First-principles data

- SrCa₂Rh (Pnma): DFT-r2SCAN cell volume per atom 31.6 Å³ per atom